DFT-HSE06 predicts that the (100) surface of Zr3Ir (I-42m) (13.3 Å film) (remark: doubtful: it includes the strain energy of another functional's geometry) has a surface energy of 2.01 J m⁻². DFT-r2SCAN predicts that MnScSi(100) surface (P4/nmm, No. 129) (slab thickness = 9.4 Å) (remark: doubtful: it includes the strain energy of another functional's geometry) has a surface energy of 1.94 J m⁻². DFT-HSE06 predicts that TaLiO₂(112̄0) surface (P6₃/mmc, No. 194) (slab thickness = 4.3 Å) (remark: doubtful: it includes the strain energy of another functional's geometry) has a surface energy of 2.35 J m⁻². r2SCAN+D3(BJ) gives the (10-10) surface of Hf3NbAl2 (P-3m1) (8.3 Å film) a surface energy of 2.52 J m⁻².